| Compound | Space group | Theory | Average electron effective mass [m0] |
|---|---|---|---|
| KNaP2Zn2 | P-3m1, No. 164 | HSE06 hybrid DFT | 0.19 |
| HgNa2S3SnTe | Cm, No. 8 | r2SCAN meta-GGA | 0.19 |